Calculated properties

Mg4H(BH4)7 [#8]
functional: an optimally tuned hybrid
computed band gap: 10.14 eV

Ba3GaSn5H [#156]
functional: HSE06
computed band gap: 0.00 eV

M-type lutetium orthotantalate
functional: HSE06
computed band gap: 5.75 eV

HfAs2O6F2 [#147]
functional: evGW0
computed band gap: 8.35 eV

TiPtSi [#62], nonmagnetic calculation
functional: r2SCAN
computed band gap: 0.00 eV

lithium borofluoride [#9]
functional: PBE0
computed band gap: 11.24 eV

Ta3Os5B2 [#127]
functional: PBE
computed band gap: 0.00 eV

KAuS [#63]
functional: HSE06+D3
computed band gap: 2.97 eV